First-principles data

With one-shot HSE06 on r2SCAN+rVV10 orbitals and geometries, we obtain for a substrate-free ZrO2 film 4 cation layers thick, cut parallel to the (110) plane of the tetragonal P42/nmc crystal (planes indexed in a 3.6 Å × 3.6 Å × 5.2 Å cell, no surface passivation, after symmetry-constrained in-plane cell relaxation, using pre-relaxation areas) (remark: not checked against measurements; keeps its phase only while its symmetry is held; the k-mesh can miss a band edge) an electron affinity from the bulk CBM, averaged over both surfaces of 3.19 eV.